DFT results

| Crystal | Symmetry | Theory | Cell volume per atom [Å³/atom] |
|---|---|---|---|
| Cu2HgSnTe4 | I-42m | PET-OMat-S (machine-learned potential) | 31.1 |
| trigonal LaTiPt2Ge2 | P-3m1, trigonal | BEEF-vdW | 19.5 |
| tetragonal Ni5GaP | P4/mmm, tetragonal | r2SCAN+rVV10 | 11.1 |
| FeAu7 | Fm-3m | PBEsol | 16.8 |